Calculated properties

When CH3N(ads) → CH3(ads) + N(ads) on the Ru(10-11) surface is calculated with r2SCAN+rVV10//rev-vdW-DF2 (remark: the same calculation in rev-vdW-DF2 missed its lab check), the Ea from the adsorbed reactant is 1.72 eV.
We ran r2SCAN+rVV10//rev-vdW-DF2 on CH3NH2(ads) → CH3NH(ads) + H(ads) on the Mo(111) surface (remark: the same calculation in rev-vdW-DF2 missed its lab check) and found that its Ea from the adsorbed reactant is 0.78 eV and its transition-state energy relative to the gas-phase reactant is -0.60 eV.